compound, space group, system, theory, remark, emission linewidth at 300 K for hole capture by the 0 charge state [eV]
Al₃InP₄, P4̄3m, "lead atom occupying an indium lattice site, ordered phase of the alloy", DD-RSH-CAM, a lower state may be missing; this method missed its lab check on levels, 0.28